Calculated properties

1. alpha-aluminum oxide, sodium replacing aluminum, charge 0, spin 1, about C1 symmetry, nucleus: O with 4 Al at 1.87 to 2.03 Å, 2.18 Å from the atom with the most spin: DD-PBE0 on HSE06 geometries isotropic hyperfine parameter a for ¹⁷O -27.9 MHz, axial component of the ¹⁷O hyperfine tensor, (A∥ − A_iso)/2 -22.6 MHz, nuclear quadrupole coupling constant of ¹⁷O -4.78 MHz, ∫(ρ↑ − ρ↓) dV over the atom's Voronoi cell 0.265 electrons
2. monoclinic HfO2 in P21/c, N on O's site next to interstitial Cu, charge +1, spin 1/2, on the O site with 3 Hf at a mean 2.08 Å, about C1 symmetry, nucleus: O with 1 Cu at 1.95 Å and 3 Hf at 2.15 to 2.19 Å, 1.95 Å from the atom with the most spin, mean of 2 alike: DD-PBE0 on HSE06 geometries isotropic hyperfine parameter a for ¹⁷O -48.0 MHz, axial component of the ¹⁷O hyperfine tensor, (A∥ − A_iso)/2 -17.9 MHz, nuclear quadrupole coupling constant of ¹⁷O -3.08 MHz, ∫(ρ↑ − ρ↓) dV over the atom's Voronoi cell 0.101 electrons